| compound | symmetry | functional | result |
|---|---|---|---|
| MgGa2SnN4 | I-42m | r2SCAN+SOC | undoped Seebeck coefficient (900 K) -651 μV/K |
| Bi3SbS6 | P2_1/m | HSE06+SOC | undoped Seebeck coefficient (600 K) -622 μV/K; undoped Seebeck coefficient (900 K) -415 μV/K |